{"formula": "MnAuZn2 intermetallic", "sg": "#119", "case": "(100) surface plane, 6.0 Å thin film", "xc": "r2SCAN", "remark": "doubtful", "DOS spin polarization near E_F [%]": -11.58}
{"formula": "RhCo2", "sg": "Fd-3m", "case": "Pd substituting for Rh, 1 in 8", "xc": "PBEsol", "remark": "doubtful: the average over energy may be far from the value at the Fermi level itself, and can even change the other way", "DOS spin polarization near E_F [%]": -69.13}
{"formula": "Pt5Ni intermetallic", "case": "(010)-cut slab, roughly 12 Å in thickness, outermost Pt sites occupied by Cu", "xc": "r2SCAN", "DOS spin polarization near E_F [%]": -44.36, "maximum site-projected spin moment [Bohr magnetons]": 0.906}
{"formula": "HoCuPb", "sg": "P63mc", "xc": "PBEsol", "DOS spin polarization near E_F [%]": -77.89, "maximum site-projected spin moment [Bohr magnetons]": 3.568}